hybrid DFT (HSE06) predicts that YPd2Cd in P63/mmc (at 9 GPa) (remark: without LO-TO splitting) has a highest zone-center phonon frequency of 197 cm-1.
r2SCAN+rVV10 predicts that monoclinic In<sub>2</sub>CuCl<sub>4</sub> in C2/m (remark: without LO-TO splitting) has a highest zone-center phonon frequency of 346 cm-1.
DFT (LDA) predicts that rock-salt titanium(III) nitride (-1% biaxial strain in the (111) plane) (remark: without LO-TO splitting) has a highest zone-center phonon frequency of 569 cm-1.
hybrid DFT (HSE06) gives Ti5Mo in P-1 (remark: without LO-TO splitting) a highest zone-center phonon frequency of 267 cm-1.